crystal & case & method & remark & result \\
\hline
gaseous In(OiPr)⁺ & doublet, cation of: isopropoxoindium & ωB97X-D3(BJ) & - & R_In–O 2.424 angstrom \\
single Mo adatom on a free-standing pristine 1H-WSe2 monolayer & - & HSE06+rVV10 on r²SCAN+rVV10 geometries & not checked against measurements; a trap on the path costs more to leave; assumes that the spin changes freely & barrier to cross the sheet from its landing position 1.40 eV \\